First-principles data

Compound  Symmetry  Theory  Remark  Result
O4 Rh1 Ta1  I4_1md  GW (G0W0 from r2SCAN)  -  calculated bandgap 2.3 eV
Zr3Rh4Ge4  Immm  r²SCAN  -  unscreened Drude plasma energy 3.06 eV; minimum unscreened plasma energy over polarizations 2.38 eV; position of the lowest plasmon resonance 19.31 eV; solar absorptance α_s (opaque) 46 %; T_lum (film thickness 10 nm) 21 %; width of the photon-energy range with hyperbolic dispersion 0.00 eV
C13H17NO3SSe2  P-1  r2SCAN+rVV10  -  conduction-band effective mass 1.20 m_e
Ru1 Sc1 Y2  Imm2  r²SCAN  -  σ_abs/V for a small spherical nanoparticle in water at λ = 400–700 nm 17 μm²/μm³; σ_abs/V for a small spherical nanoparticle in water at λ = 700–1350 nm 6.4 μm²/μm³
CaTa3S6  P63/mcm  r²SCAN  -  width of the photon-energy range with hyperbolic dispersion 0.27 eV; absorptive part ε_2 of the interband dielectric function averaged from 800 to 2500 nm 0.04
Ca1 Cr1 H5  Pnma  HSE06  -  calculated smallest direct gap 1.07 eV
Hg2 S1 Sn1  P2_1/m  r2SCAN+rVV10  -  calculated E_gap with SO coupling 0.00 eV
B3 Ir3 Sc1  P6_3/m  r²SCAN  metallic, and in good metals electrons carry most of the heat  Pugh's ratio B/G 2.40; compressional wave velocity 4.73 km s⁻¹; v_t 2.45 km s⁻¹; average elastic wave velocity v_m 2.74 km s⁻¹; Debye temp. 355 K; minimum lattice thermal conductivity κ_min 1.0 W m⁻¹ K⁻¹
C6H10N8O5  P-1  r2SCAN+rVV10  -  formation energy from the elements -0.5 eV/atom
Y2Ag2Ge3  Cmcm  r²SCAN  -  real part of the dielectric constant at a wavelength of 633 nm 7.4; imaginary part of the dielectric function at 633 nm 23
CuNb2Te4  P3m1  r2SCAN+rVV10  -  R(450 nm) 38 %; R(550 nm) 43 %; R(633 nm) 42 %; R(650 nm) 41 %
K1 S4 Sb1 Si1  P2_1/c  r2SCAN+rVV10  -  average Bader charge of K 0.85 e; average Bader charge of Sb 1.32 e; average Bader charge of Si 2.70 e; average Bader charge of S -1.22 e
Mg11 Rh1 Sr1  C2/m  r²SCAN  -  average Bader volume of Sr 22.2 Å^3; average Bader volume of Mg 15.6 Å^3; average Bader volume of Rh 76.4 Å^3
Fe1 In2 O4  I4_1/amd  r2SCAN+U  -  in-plane electron effective mass m*_ab 0.27 m_e; conduction-band effective mass along c 0.26 m_e
double perovskite barium indium tantalate  -  r²SCAN  -  mean atomic volume 14 A^3/atom
C9H13N3O3  P-1  r2SCAN+rVV10 shifted to the HSE06 gap  -  refractive index n (λ → ∞) 1.69; ε_∞ 2.87; optical constant n at 589 nm 1.73; birefringence Δn at long wavelengths 0.271; birefringence (λ = 589 nm) 0.299; Abbe number (ν_d) 22
Ag1 Au1 Ca1 In1  F-43m  r²SCAN  -  average Bader volume of Ca 12.8 Å^3; average Bader volume of Ag 22.9 Å^3; average Bader volume of Au 27.5 Å^3; average Bader volume of In 21.9 Å^3
Ag1 Au1 Mg1 Ti1  F-43m  r²SCAN  -  L* 74; CIE a* -1; b* value 6; colour coordinate C* (CIELAB) 6
C12H13N3O2S  P-1  r2SCAN+rVV10  -  formation energy from the elements -0.2 eV/atom
Sr2NiCuGa2  Ibam  r²SCAN  -  real part of the dielectric constant at a wavelength of 633 nm -4.8; imaginary part of the dielectric function at 633 nm 12
Al1 Co1 Ir1 Zr1  F-43m  r²SCAN  -  orbital-resolved DOS at E_F for Zr 4d (eV⁻¹ per Zr atom) 0.29; orbital-resolved DOS at E_F for Co 3d (eV⁻¹ per Co atom) 0.25; orbital-resolved DOS at E_F for Ir 5d (eV⁻¹ per Ir atom) 0.24; orbital-resolved DOS at E_F for Al 3p (eV⁻¹ per Al atom) 0.23
Sc2O3  R-3c  r²SCAN  -  average Bader charge of Sc 2.09 e; average Bader charge of O -1.40 e
RbH2AsO4  Fdd2  r²SCAN  -  unsigned quadrupole coupling constant (QCC) of H 0.135 MHz; highest H NQR frequency 0.106 MHz; principal component of the electric field gradient at the arsenic site -9.54 ×10²¹ V/m²; As-site field-gradient asymmetry parameter 0.57; unsigned quadrupole coupling constant (QCC) of As 71.7 MHz; highest As NQR frequency 37.8 MHz
C4H16B10  C2/c  HSE06  -  calculated smallest direct gap 7.10 eV; calculated E_gap with SO coupling 7.10 eV
Be1 La1 N3 Pu1  P-1  r²SCAN  -  hole mass 15° off [11−1] 4.4 m_e; hole effective mass at 23° from the normal to the ac plane 22 m_e; hole mass 2° off [101] 30 m_e
Ce1 Cl6 In3  P2_1/c  r2SCAN+U  -  Ce magnetic moment 0.99 Bohr magnetons
Ag3 Mg1  I4/mmm  r²SCAN  -  interband contribution to ε_2 at 3 eV 7.0; interband contribution to ε_2 at 5 eV 3.5
Hg1 O6 Pd1 Te1  P-31c  r2SCAN with spin–orbit coupling  -  spin splitting of the valence band 0.00 meV; valence-band spin-splitting coefficient α 0.00 eV Å; conduction-band spin splitting Δ_c 0.00 meV; conduction-band spin-splitting coefficient α 0.00 eV Å
Ca6 Ge2 O1  Fm-3m  r²SCAN  -  principal component of the electric field gradient at the calcium site -2.97 ×10²¹ V/m²; Ca-site field-gradient asymmetry parameter 0.00; unsigned quadrupole coupling constant (QCC) of Ca 2.93 MHz; highest Ca NQR frequency 0.628 MHz; principal component of the electric field gradient at the germanium site 0.00 ×10²¹ V/m²; principal component of the electric field gradient at the oxygen site 0.00 ×10²¹ V/m²
As3 Ca6 P1  P2_1/c  r2SCAN+rVV10  -  energy above the ground-state hull 55 meV/atom; cohesive energy per atom 3.92 eV/atom; ρ 2.87 g/cm³
B1 Ga1 H5 N1 O9 P2  P2_1/c  r²SCAN  -  C46 19.7 GPa
P2 Pd5 Sr1  Immm  r²SCAN  -  σ_abs/V for a small spherical nanoparticle in water at λ = 400–700 nm 21 μm²/μm³; σ_abs/V for a small spherical nanoparticle in water at λ = 700–1350 nm 8.2 μm²/μm³